PBEsol run on HfO2 (polar orthorhombic Pca2₁) doped with Mg on 3.12% of the cation sublattice and charge-balanced by vacancies on 1.56% of O sites, (001) thin film, in-plane biaxial strain -3%, one Hf31MgO63 quasirandom supercell, homogeneous ferroelectric switching along the Pbcm path in which O²⁻ penetrates the cation planes (remark: not checked against measurements) finished: polarization reversal barrier = 112.4 meV per formula unit, reaction energy of polarization switching, E_final − E_initial, without dopant rearrangement = -0.1 meV per formula unit, spontaneous polarization P_s (half the switched charge along c) = 65.3 μC cm⁻²
r2SCAN run on monoclinic ZrO2 in P2_1/c, no. 14, complex formed by hydrogen at an interstitial site and a strontium atom occupying a zirconium lattice site (H(i)–Sr(Zr)), charge state -1, C1 symmetry (remark: the structure may be metastable in r2SCAN) finished: length of the defect's H-O bond = 0.979 Å, d(H···O) from the defect H to the closest acceptor it faces = 1.804 Å, net μ_spin = 0 μB
HSE06+D3(BJ)//r2SCAN+rVV10 run on supported Ir6 cluster on SiO2(101) in the α-cristobalite phase (NH2 density 4.9 nm⁻²), no chemical reaction with the support (remark: the same calculation in r2SCAN+rVV10 missed its lab check; may include a change of the surface itself; the surface is metastable, as it has a lower form) finished: energy of the heaped or upright form less the flat-lying form = -2.14 eV
r2SCAN ΔSCF on r2SCAN+rVV10 geometries run on bare Ge(100), with buckled dimers (p(2×2)), surface Ge atom (bonded to 3 Ge, and to Si of the adsorbate; 0.4 Å below the adsorbate-free surface's top heavy atom; one of 2 alike) beside reacted Si2H6 (split into 2 × SiH3 (on Ge)), coverage 0.78 per nm² (remark: its lab check passed, but had no case like this; a 3p hole stands in for the 3d one; other products may be lower) finished: Ge 3d5/2 XPS peak position on a binding-energy scale zeroed at the adsorbate-free surface's vacuum level and calibrated with one measured line = 33.67 eV, Ge 3d5/2 relative binding energy (substrate line set to zero) = -0.13 eV, initial-state contribution to the Ge 3d5/2 core-level shift relative to the substrate peak = -0.25 eV, relaxation contribution to the Ge 3d5/2 chemical shift with respect to the substrate peak = 0.12 eV
r2SCAN+rVV10 run on one adsorbed Rh atom at a B-type step (triangular microfacet) of Rh(111) with an alternating Rh–Ni step edge (remark: functionals disagree on its spin; the slab's magnetism may be an artefact; the added element's arrangement is assumed) finished: adatom energy at the step bottom relative to the terrace = -0.874 eV
HSE06 on r2SCAN geometries run on amorphous Ga-Zn oxide (Ga:Zn = 1:5), O atom (bonded to 4 Zn; 3.02 Å from the defect) at interstitial H (charge -1; as a hydroxyl; nearest metals Zn at 2.4 Å, Zn at 2.4 Å, Zn at 2.6 Å, Zn at 2.6 Å and Zn at 2.7 Å) (remark: such values missed their lab check; a learned potential made the glass; metals trap two of the electrons, and in HSE06 such forms are almost never as stable as charge +1; includes a lasting rearrangement of the glass; the sign means little, as η is near 1) finished: ¹⁷O QCC (C_Q) = -1.06 MHz
r2SCAN+rVV10 run on isolated TiO2(112) slab of 6 cation layers cleaved from bulk anatase (I41/amd), H2O adsorbed on both faces, 4 per 29 Å² on each (remark: this method missed its lab check) finished: specific surface energy (mean of both faces, relative to the crystal and free H2O at 0 K) = -1.00 J m-2, adsorption energy per H2O relative to the bare film (negative if favorable) = -0.994 eV
r2SCAN+rVV10 run on B-substituted wurtzite AlN (16.7% cation-site substitution), (0001) layer biaxially strained by +3%, one Al40B8N48 quasirandom cell, no configurational averaging (remark: not checked against measurements) finished: unit-cell dimension a = 3.109 Å, c = 4.760 Å
r2SCAN+rVV10//rev-vdW-DF2 run on the reaction SiCl4* → SiCl3* + Cl* on Si-terminated hexagonal MoSi2(10-11) (remark: the same calculation in rev-vdW-DF2 missed its lab check) finished: reaction barrier measured from the adsorbed reactant = 0.92 eV, apparent activation energy relative to the gas-phase reactant = 0.48 eV
HSE06 (partly with r2SCAN force constants) + T-matrix and Boltzmann transport run on 2H-AlN, antimony atom occupying an aluminum lattice site (Sb(Al)), net charge -2 per defect, number density 1 x 10^20/cm^3, scattering by free charge carriers excluded (remark: the same calculation in r2SCAN missed its lab check on dopants that give free carriers; from a small supercell, whose images affect the defect strongly) finished: average defect scattering rate of 2 THz phonons from mass contrast alone = 2.1 ns⁻¹, average defect scattering rate of 3 THz phonons from mass contrast alone = 19 ns⁻¹, average defect scattering rate of 4 THz phonons from mass contrast alone = 180 ns⁻¹, average defect scattering rate of 6 THz phonons from mass contrast alone = 140 ns⁻¹, average defect scattering rate of 8 THz phonons from mass contrast alone = 59 ns⁻¹, average defect scattering rate of 12 THz phonons from mass contrast alone = 70 ns⁻¹
r2SCAN+rVV10 run on polar orthorhombic (Pca21) Hf0.5Zr0.5O2 with Gd on 6.25% of the cation sites and compensating vacancies on 1.56% of the O sites, (001) film at -1% biaxial strain, one quasi-random Hf15Zr15Gd2O63 cell, single domain, axis 1 the long one and 3 along the polarization as counted from fluorite (remark: not checked against measurements) finished: substrate-clamped piezoelectric constant d33,f in the out-of-plane direction = -3.36 pm/V
harmonic transition-state theory on RPBE//rev-vdW-DF2 run on CH2NH2* → CH2* + NH2* on Ru(10-15) finished: log10 of the forward rate constant in s⁻¹ at 200 °C = 3.1, log10 of the forward rate constant in s⁻¹ at 300 °C = 4.9, log10 of the forward rate constant in s⁻¹ at 400 °C = 6.3, log10(k_rev/s⁻¹) at 300 °C, per site at unit coverages = -1.1